Computed values

| compound | case | theory | remark | isotropic hyperfine parameter a for ³³S [MHz] | anisotropic ³³S hyperfine parameter b (A∥ = a + 2b) [MHz] |
|---|---|---|---|---|---|
| Si | sulfur-vacancy complex (VSi–SSi), charge +1, spin 1/2, about Cs symmetry, nucleus: S with 3 Si at 2.31 to 2.32 Å, part of the defect, 4.03 Å from the atom with the most spin | r2SCAN on HSE06 geometries | rough, as it's sensitive to the k-mesh; the isotropic part lacks core polarization | 2.86 | 0.31 |